[r²SCAN] monoclinic BiSc3AsO [P2_1/m]: electrons per atom (filled shells, As 4s) = 1.6, band centre from the Fermi level (filled shells, As 4s) = -11.50 eV, electrons per atom (filled shells, As 4p) = 4.1, band centre from the Fermi level (filled shells, As 4p) = -3.37 eV, electrons per atom (filled shells, O 2p) = 4.9, band centre from the Fermi level (filled shells, O 2p) = -6.22 eV
[r2SCAN+rVV10] trigonal InNa3Br6 [P-31c]: electrons per atom (filled shells, In 5s) = 0.9, band centre from the valence band top (filled shells, In 5s) = -5.08 eV, electrons per atom (filled shells, In 5p) = 1.5, electrons per atom (filled shells, Br 4p) = 5.5, band centre from the valence band top (filled shells, Br 4p) = -0.90 eV
[r2SCAN+rVV10] C5H13KN2O9P2 [P-1]: electrons per atom (filled shells, O 2p) = 5.0, band centre from the valence band top (filled shells, O 2p) = -3.11 eV, electrons per atom (filled shells, N 2p) = 3.4, band centre from the valence band top (filled shells, N 2p) = -6.22 eV, electrons per atom (filled shells, H 1s) = 0.5, band centre from the valence band top (filled shells, H 1s) = -6.78 eV
[r²SCAN] Cs4Ag3CaF12 [Im-3m]: electrons per atom (filled shells, Cs 5p) = 5.9, band centre from the Fermi level (filled shells, Cs 5p) = -6.29 eV, electrons per atom (filled shells, Ag 4d) = 9.4, band centre from the Fermi level (filled shells, Ag 4d) = -2.73 eV, electrons per atom (filled shells, F 2p) = 5.7, band centre from the Fermi level (filled shells, F 2p) = -3.15 eV
[r²SCAN] orthorhombic Ga5Ba2Ge3 [Ibam]: electrons per atom (filled shells, Ba 5p) = 5.9, band centre from the Fermi level (filled shells, Ba 5p) = -14.11 eV, electrons per atom (filled shells, Ga 4s) = 1.2, band centre from the Fermi level (filled shells, Ga 4s) = -6.38 eV, electrons per atom (filled shells, Ga 4p) = 2.2, band centre from the Fermi level (filled shells, Ga 4p) = -3.83 eV
[r2SCAN+rVV10] trigonal Nb3Te4Se2 [P3m1]: electrons per atom (filled shells, Se 4p) = 4.4, band centre from the Fermi level (filled shells, Se 4p) = -3.11 eV
[r²SCAN] tetragonal Al5CrHf [P4/mmm]: electrons per atom (filled shells, Hf 5d) = 3.5, band centre from the Fermi level (filled shells, Hf 5d) = -2.82 eV, electrons per atom (filled shells, Cr 3d) = 5.4, band centre from the Fermi level (filled shells, Cr 3d) = -2.12 eV, electrons per atom (filled shells, Al 3p) = 2.1, band centre from the Fermi level (filled shells, Al 3p) = -3.70 eV
[r²SCAN] hexagonal Sn2Ti6Sb [P-62m]: electrons per atom (filled shells, Sb 5s) = 1.5, band centre from the Fermi level (filled shells, Sb 5s) = -10.76 eV, electrons per atom (filled shells, Sb 5p) = 3.8, band centre from the Fermi level (filled shells, Sb 5p) = -4.06 eV
[r²SCAN] YZn3Ga2 [C2/m]: electrons per atom (filled shells, Ga 4p) = 3.1, band centre from the Fermi level (filled shells, Ga 4p) = -3.20 eV
[r²SCAN] monoclinic Al6RuFe5 [P2/m]: electrons per atom (filled shells, Fe 3d) = 7.0, band centre from the Fermi level (filled shells, Fe 3d) = -2.15 eV, electrons per atom (filled shells, Ru 4d) = 7.7, band centre from the Fermi level (filled shells, Ru 4d) = -2.71 eV, electrons per atom (filled shells, Al 3p) = 2.3, band centre from the Fermi level (filled shells, Al 3p) = -4.09 eV
[r²SCAN] tetragonal GaSc [I4_1/amd]: electrons per atom (filled shells, Sc 3d) = 1.7, band centre from the Fermi level (filled shells, Sc 3d) = -1.47 eV, electrons per atom (filled shells, Ga 4s) = 1.1, band centre from the Fermi level (filled shells, Ga 4s) = -6.46 eV, electrons per atom (filled shells, Ga 4p) = 2.6, band centre from the Fermi level (filled shells, Ga 4p) = -2.22 eV
[r²SCAN] triclinic ZrHfO4 [P-1]: electrons per atom (filled shells, Hf 5d) = 1.7, band centre from the valence band top (filled shells, Hf 5d) = -3.36 eV, electrons per atom (filled shells, Zr 4d) = 1.7, band centre from the valence band top (filled shells, Zr 4d) = -3.32 eV, electrons per atom (filled shells, O 2p) = 4.9, band centre from the valence band top (filled shells, O 2p) = -2.34 eV
[r2SCAN+rVV10] hexagonal Ta3Te2Se4 [P-6m2]: electrons per atom (filled shells, Ta 5d) = 3.9, band centre from the Fermi level (filled shells, Ta 5d) = -2.77 eV, electrons per atom (filled shells, Te 5s) = 1.8, band centre from the Fermi level (filled shells, Te 5s) = -11.05 eV, electrons per atom (filled shells, Te 5p) = 4.1, band centre from the Fermi level (filled shells, Te 5p) = -2.81 eV
[r²SCAN] tetragonal ScCeGe [I4/mmm]: electrons per atom (filled shells, Ge 4s) = 1.4, band centre from the Fermi level (filled shells, Ge 4s) = -8.27 eV, electrons per atom (filled shells, Ge 4p) = 3.2, band centre from the Fermi level (filled shells, Ge 4p) = -2.06 eV
[r²SCAN] tetragonal Pd2HfCa [P4/mmm]: electrons per atom (filled shells, Hf 5d) = 2.9, band centre from the Fermi level (filled shells, Hf 5d) = -2.84 eV, electrons per atom (filled shells, Pd 4d) = 9.3, band centre from the Fermi level (filled shells, Pd 4d) = -3.59 eV
[r²SCAN] rhombohedral CdRbF3 [R-3c]: electrons per atom (filled shells, Rb 4p) = 6.0, band centre from the valence band top (filled shells, Rb 4p) = -8.05 eV, electrons per atom (filled shells, Cd 4d) = 9.9, band centre from the valence band top (filled shells, Cd 4d) = -5.19 eV, electrons per atom (filled shells, F 2p) = 5.8, band centre from the valence band top (filled shells, F 2p) = -1.97 eV
[r²SCAN] Zr5VRu4 [P4/mmm]: electrons per atom (filled shells, Zr 4d) = 2.9, band centre from the Fermi level (filled shells, Zr 4d) = -2.73 eV, electrons per atom (filled shells, V 3d) = 3.8, band centre from the Fermi level (filled shells, V 3d) = -1.79 eV, electrons per atom (filled shells, Ru 4d) = 7.4, band centre from the Fermi level (filled shells, Ru 4d) = -2.81 eV
[r²SCAN] tetragonal Hg2Mg [I4/mmm]: electrons per atom (filled shells, Hg 5d) = 10, band centre from the Fermi level (filled shells, Hg 5d) = -7.88 eV
[r²SCAN] Y3CoGe7 [Amm2]: electrons per atom (filled shells, Y 4d) = 2.2, band centre from the Fermi level (filled shells, Y 4d) = -2.91 eV, electrons per atom (filled shells, Co 3d) = 8.0, band centre from the Fermi level (filled shells, Co 3d) = -1.99 eV, electrons per atom (filled shells, Ge 4s) = 1.4, band centre from the Fermi level (filled shells, Ge 4s) = -8.54 eV
[r2SCAN+U] green phase CuEr2BaO5: electrons per atom (filled shells, Ba 5p) = 5.9, band centre from the valence band top (filled shells, Ba 5p) = -10.93 eV, electrons per atom (filled shells, Er 5d) = 1.3, band centre from the valence band top (filled shells, Er 5d) = -2.75 eV, electrons per atom (filled shells, Cu 3d) = 9.2, band centre from the valence band top (filled shells, Cu 3d) = -3.53 eV
[r²SCAN] SmNiP [P63/mmc]: electrons per atom (filled shells, Sm 5d) = 2.2, band centre from the Fermi level (filled shells, Sm 5d) = -2.84 eV, electrons per atom (filled shells, Ni 3d) = 8.9, band centre from the Fermi level (filled shells, Ni 3d) = -1.97 eV, electrons per atom (filled shells, P 3p) = 3.9, band centre from the Fermi level (filled shells, P 3p) = -3.76 eV
[r²SCAN] Ba2Ga(OH)7 [C2/c]: electrons per atom (filled shells, O 2p) = 5.1, band centre from the valence band top (filled shells, O 2p) = -1.88 eV, electrons per atom (filled shells, H 1s) = 0.3, band centre from the valence band top (filled shells, H 1s) = -4.73 eV
[r²SCAN] tetragonal InZnTiZr [P4mm]: electrons per atom (filled shells, Zr 4d) = 3.4, band centre from the Fermi level (filled shells, Zr 4d) = -1.56 eV, electrons per atom (filled shells, Ti 3d) = 3.0, band centre from the Fermi level (filled shells, Ti 3d) = -1.44 eV, electrons per atom (filled shells, Zn 3d) = 9.9, band centre from the Fermi level (filled shells, Zn 3d) = -7.18 eV
[r2SCAN+U] triclinic VPdF6 [P-1]: electrons per atom (filled shells, Pd 4d) = 8.2, band centre from the valence band top (filled shells, Pd 4d) = -1.95 eV, electrons per atom (filled shells, V 3d) = 2.7, band centre from the valence band top (filled shells, V 3d) = -4.05 eV, electrons per atom (filled shells, F 2p) = 5.5, band centre from the valence band top (filled shells, F 2p) = -4.33 eV